| Formula | Symmetry | Method | Magnetic moment per atom [μB per atom] |
|---|---|---|---|
| Ba2Mg2GeN4 | Ibam | DFT-r2SCAN | 0.0 |
| CsK3Au3 | P63/m | DFT-r2SCAN | 0.0 |
| monoclinic Rh$_{3}$Ru$_{3}$Ge$_{8}$ | C2 | DFT-r2SCAN | 0.0 |
| Cs3AuI2 | P-3m1 | DFT-r2SCAN | 0.0 |